First-principles data

Calculations on In₂TeS₂ in I4₁md (carriers: electrons) with full matrix elements in PBEsol, on HSE06's bands yield a μn computed using full matrix elements of 210 cm² V⁻¹ s⁻¹.
Calculations on CuPt-ordered InGaP₂ (carriers: electrons) with full matrix elements in PBEsol, on HSE06's bands yield a μn computed using full matrix elements of 3000 cm² V⁻¹ s⁻¹.